{"compound": "HfTi5N6", "space_group": "P2/m", "method": "MS2", "density of states within about 0.4 eV of the Fermi level [states/eV per atom]": 0.391}
{"compound": "In3GaSe2S2", "space_group": "P3m1", "system": "+3% equibiaxial strain in (0001)", "method": "PET-MAD-S 1.6+D3(BJ) (machine-learned potential)", "volume [Å³ per atom]": 27.6}